Simulation summary

Task: estimate the PBEsol on HSE06 geometries result for Ga on Al's site next to Hf on Al's site in wurtzite AlN (P63mc) (charge 0, spin 1/2, about C1 symmetry).
Answer: N↑ − N↓ summed over all Al atoms 0.37 electrons, N↑ − N↓ summed over all Ga atoms 0.01 electrons, N↑ − N↓ summed over all Hf atoms 0.26 electrons and N↑ − N↓ summed over all N atoms 0.36 electrons